Calculated properties

C8H20AsLiO4 [C2/c, No. 15] (under 6 GPa pressure) was studied in r2SCAN+D3(BJ), where its magnetization M equals 0.06 μB/atom.